Calculated properties

WC gives the neutral Pt vacancy in WPt12 (Im-3) (W-rich limit, 26-atom supercell) (remark: doubtful: it includes the strain energy of another functional's geometry) a formation energy E_f of 1.57 eV.

DFT (PBEsol) predicts that the (0 1 0) facet of Co2Ag3Al3 (Cm) (film thickness 7.2 Å) has a theoretical E_gap of 0.00 eV.

HSE06@PBE gives AlBN2 (P3m1) a theoretical widest gap in the density of states around E_F of 5.634 eV and a theoretical highest occupied to lowest unoccupied eigenvalue gap of 5.634 eV.

v2-sregTM gives the (0 1 0) facet of ZrNb2C3 (Immm) (film thickness 4.5 Å) a work function of 3.16 eV.